formula & symmetry & system & method & remark & result \\
\hline
LuCr₄Al₈ & I4/mmm, No. 139 & neutral Hᵢ center, 26 atoms/cell & DFT-PBEsol & doubtful & net spin magnetisation per cell 1.304 μ_B \\
Cd3ZnSe2Te2 & Amm2 & neutral Te-on-Zn antisite, 32-atom cell & DFT (LDA) & - & net spin magnetisation per cell 1.935 μ_B; maximum site-projected spin moment 0.941 μ_B \\
Cs₂PoCl₂Br₄ & I4/mmm, No. 139 & Sb(Po) center, site fraction 1/4 & DFT-PBEsol & - & net spin magnetisation per cell 1 μ_B; maximum site-projected spin moment 0.177 μ_B \\
NaHgBiF₆ & P3, No. 143 & neutral Fᵢ center, 27 atoms/cell & WC & - & net spin magnetisation per cell 1 μ_B; maximum site-projected spin moment 0.608 μ_B \\
In₇AlP₇As & Pm, No. 6 & neutral V(In) center (site 4 of 7), 32 atoms/cell & MVS & doubtful: the moment doesn't fit the electron count, so bands are partly filled on this k-mesh & net spin magnetisation per cell 1.454 μ_B; maximum site-projected spin moment 0.267 μ_B \\
MgSnAt₄ & - & neutral V(At) center (next to 1 Mg and 2 Sn) in a sheet, 36 atoms/cell & DFT-PBEsol & - & net spin magnetisation per cell 1 μ_B; maximum site-projected spin moment 0.213 μ_B \\
Gd₃CuSnS₇ & P6₃, No. 173 & neutral V(S) center (site 1 of 3), 24 atoms/cell & DFT-PBEsol & - & net spin magnetisation per cell 42 μ_B; maximum site-projected spin moment 6.920 μ_B \\
lithium niobate-type zinc metagermanate & - & Ag(Zn) center, site fraction 1/14 & DFT (r2SCAN) & - & net spin magnetisation per cell 1 μ_B; maximum site-projected spin moment 0.439 μ_B \\
Hg₄Zn₂Se₃Te₃ & Pm, No. 6 & Sb(Te) center (next to 4 Hg), site fraction 1/6 & mBEEF & doubtful: the moment doesn't fit the electron count, so bands are partly filled on this k-mesh & net spin magnetisation per cell 0.629 μ_B; maximum site-projected spin moment 0.100 μ_B \\
Ba₂FeTaO₆ (barium iron tantalate) & Fm3̄m, No. 225 & neutral V(Ta) center, 40 atoms/cell & DFT (r2SCAN) & not the ground state & net spin magnetisation per cell 15 μ_B; maximum site-projected spin moment 3.809 μ_B \\
Rb₂ThPbS₄ & P2/m, No. 10 & neutral Pb(Th) center, 32 atoms/cell & DFT (r2SCAN) & doubtful: the moment doesn't fit the electron count, so bands are partly filled on this k-mesh & net spin magnetisation per cell 1.491 μ_B; maximum site-projected spin moment 0.176 μ_B \\
Fr₅HF₄ & I4/m, No. 87 & neutral V(Fr) center (next to 4 F and 2 H), 30 atoms/cell & HLE16 & - & net spin magnetisation per cell 1.003 μ_B; maximum site-projected spin moment 0.178 μ_B \\
trirutile magnesium tantalate & - & Ru(Ta) center, site fraction 1/8 & DFT (LDA) & - & net spin magnetisation per cell 3 μ_B; maximum site-projected spin moment 1.793 μ_B \\
double perovskite LiLa₂RuO₆ & - & neutral Oᵢ center, 40 atoms/cell & DFT-PBEsol & not the ground state & net spin magnetisation per cell 12 μ_B; maximum site-projected spin moment 1.569 μ_B \\
SnSi₆C₇ & R3, No. 146 & neutral V(Si) center (site 2 of 2), 28 atoms/cell & DFT (r2SCAN) & - & net spin magnetisation per cell 2 μ_B; maximum site-projected spin moment 0.481 μ_B \\
Cs₂CdS₂ & Ibam, No. 72 & Br(S) center, site fraction 1/12 & DFT (LDA) & doubtful: the moment doesn't fit the electron count, so bands are partly filled on this k-mesh & net spin magnetisation per cell 0.881 μ_B; maximum site-projected spin moment 0.120 μ_B \\